Simulation summary

When Cd2SeTe(110) surface (Pmc2_1, #26) (11.5 Å thick film) is calculated with HSE06, the calculated band gap is 1.99 eV.
When Nb2O5 (C2/m) is calculated with HSE06 (remark: doubtful: two programs disagree under PBEsol), the lattice constant a is 8.446 Å, the lattice constant c is 5.716 Å and the mean distance to the nearest neighbour is 1.843 Å.
We ran r2SCAN on ZnAu4LaMg2(10-10) surface (R-3m, #166) (6.5 Å thick film) and found that its work function is 3.50 eV.
When YSeF(100) surface (P4/nmm, #129) (11.5 Å thick film) is calculated with LDA, the ionization energy is 5.58 eV.
We ran HSE06 on a neutral Mg antisite on the Al site in AlPt5Mg4 (P4/mmm, #123) (calculated in a cell of 40 atoms) and found that its density of states within about 0.4 eV of the Fermi level is 0.199 states/eV per atom.
We ran r²SCAN+D3(BJ) on a sheet of ErSeI (Pmmn) (1 layer) (remark: not the ground state; doubtful: the cells may be in different spin or electronic states, so their differences needn't come from the stated change) and found that its cleavage energy is -0.25 J/m2.
When a neutral vacancy on the Cl sublattice in Cu2LiKCl4 (I222, #23) (calculated in a cell of 32 atoms) is calculated with r2SCAN, the net spin moment of the cell is 1 μB.
We ran HISS on In3ZnAg3(0001) surface (P6_3/mmc, #194) (11.1 Å thick film) and found that its work function is 4.19 eV.
When Cr2B (Fddd, #70) is calculated with LDA, the density of states within about 0.4 eV of the Fermi level is 0.826 states/eV per atom.
When Nb8Ta(100) surface (I4/mmm, #139) (19.6 Å thick film) is calculated with HSE06, the work function is 3.52 eV.
When CdMg4Te5(11-20) surface (R3m, #160) (6.8 Å thick film) is calculated with vdW-DF-C09, the ionization energy is 5.61 eV.
When PdRb2SSe (Imm2, #44) is calculated with mBEEF (remark: doubtful: it includes the strain energy of another functional's geometry), the energy of formation is -1.04 eV/atom.
When a neutral vacancy on the Ni sublattice (site 1 of 2) in Ni2Y2Te (P-6m2, #187) (calculated in a cell of 35 atoms) is calculated with r²SCAN+rVV10, the density of states within about 0.4 eV of the Fermi level is 0.772 states/eV per atom.
When the (001) surface of RbAu2AsS4 (I222) (8.6 Å film) is calculated with PET-OMAD-S+D3(BJ) (machine-learned potential), the surface energy is 0.35 J/m2.
We ran r2SCAN on the (100) surface of YNi2Al2 (I4/mmm) (3.9 Å film) and found that its density of states within about 0.2 eV of the Fermi level is 1.003 states/eV per atom.
We ran HISS on Zn2IrGe(0001) surface (P6_3/mmc, #194) (16.4 Å thick film) and found that its density of states within about 0.2 eV of the Fermi level is 0.151 states/eV per atom.
When Sn2AgRh2(100) surface (P4/mbm, #127) (11.3 Å thick film) is calculated with BEEF-vdW (remark: doubtful: it includes the strain energy of another functional's geometry), the surface energy is 1.33 J/m2.
We ran PBEsol on a B substitutional on Al in B2 AlCo (Pm-3m, #221) (dopant: B, 12.5%) (remark: doubtful: the k-mesh, or the interpolation on it, may be too coarse) and found that its density of states within about 0.4 eV of the Fermi level is 0.496 states/eV per atom.
We ran PBEsol on a Ca substitutional on Sc in AlScO3 perovskite (Pnma, #62) (substituted fraction x = 1/8) (remark: doubtful) and found that its net spin moment of the cell is 0.335 μB and its largest spin moment on one atom is 0.048 μB.
We ran HSEsol+SOC on Al3PdZr2(10-10) surface (P6_3/mmc, #194) (9.2 Å thick film) and found that its density of states within about 0.2 eV of the Fermi level is 0.715 states/eV per atom.
We ran HSE06 on Ta2Na2SeS3(11-20) surface (P3m1, #156) (6.8 Å thick film) (remark: doubtful: it includes the strain energy of another functional's geometry) and found that its surface energy is 1.23 J/m2.
When SnPd4Mn2Sb (R-3m, #166) is calculated with r²SCAN+rVV10, the density of states within about 0.4 eV of the Fermi level is 0.385 states/eV per atom, the spin polarisation near the Fermi level is -7.09 % and the largest spin moment on one atom is 4.290 μB.
We ran r2SCAN on ZrTiNb2Si8 (C222) and found that its density of states within about 0.4 eV of the Fermi level is 0.253 states/eV per atom and its energy of mixing from TiNbSi4 and ZrNbSi4 in the F222 structure is 3.636 meV/atom.
When the (110) surface of Ir2Ni (Immm) (13.0 Å film) is calculated with HSE06 (remark: doubtful: it includes the strain energy of another functional's geometry), the surface energy is 2.39 J/m2.
We ran r²SCAN+D3(BJ)-ATM on a neutral P interstitial in RbVP2S7 (C2) (33-atom cell) and found that its net spin moment of the cell is 5 μB and its largest spin moment on one atom is 1.781 μB.
When Ni4Rh (I4/mmm, #139) is calculated with HSE06, the calculated band gap is 0.00 eV.
We ran HLE17 on VO2 (I4_1/amd, #141) and found that its largest spin moment on one atom is 1.316 μB.
We ran PET-MAD-S 1.6 (machine-learned potential) on Ba4SSe3 (R-3m) and found that its bulk modulus is 41 GPa.
When PbSn3In2Fe6 (Imm2, #44) is calculated with HSE06 (remark: not the ground state), the net moment is 1.38 μB/atom.
When a neutral Ca antisite on the Ti site (site 2 of 2) in Ti2PbCaO6 (P4mm, #99) (calculated in a cell of 40 atoms) is calculated with r²SCAN+rVV10 (remark: doubtful), the net spin moment of the cell is 0.386 μB and the largest spin moment on one atom is 0.070 μB.
We ran MS0 on TaHfScO6(100) surface (P4_2nm, #102) (9.6 Å thick film) (remark: doubtful: it includes the strain energy of another functional's geometry) and found that its surface energy is 1.25 J/m2.
When YAgSe2 (P-3m1) is calculated with r²SCAN+D3(BJ)-ATM, the energy of formation is -1.43 eV/atom.